crystal, symmetry, case, method, result
MgCdCl4, -, sheet, hybrid DFT (HSE06), theoretical energy band gap 5.38 eV
HfVN2, No. 187, -, DFT (PBEsol), DOS near EF (about ±0.2 eV) 0.433 states/eV per atom; average electron speed at the Fermi level 3.343 10⁵ m/s; GH 157.4 GPa; polycrystalline Young's modulus (Hill) 401.5 GPa; C11 512.2 GPa; C12 184.6 GPa
Sn5Ge3O8, No. 8, -, HSE06@PBE, theoretical smallest valence-to-conduction band gap at the same k-point 2.223 eV
AlB6N7, Fmm2, -, GFN1-xTB (tight binding), atomic volume 10.2 A^3/atom
TiCo2Al2, No. 107, +2% uniaxial strain along [100], PET-OMAD-S (machine-learned potential), atomic volume 12.5 A^3/atom
Mn9FeGa16, No. 160, -, DFT (PBE), a 12.79 Å; cell length c 7.987 Å
BaAu4Bi2, R-3m, +1% biaxial strain in the (0001) plane, DFT (PBE), atomic volume 28.3 A^3/atom
InBAs2, R3m, -, DFT (PBE), DOS near EF (about ±0.2 eV) 0.117 states/eV per atom
ZrSi2N4, No. 122, -, DFT (PBEsol), theoretical smallest valence-to-conduction band gap at the same k-point 3.123 eV
SrCaRu2O6, No. 123, -, DFT (PBE), electron spin polarization in an energy window around EF 4.45 %
La2LuNbO7, Ama2, -, MACE-MPA-0 (machine-learned potential), formation energy from the elements -3.48 eV per atom
marcasite-type OsSb2, -, -, DFT (r2SCAN), longest Sb bond length in the first coordination shell 3.242 Å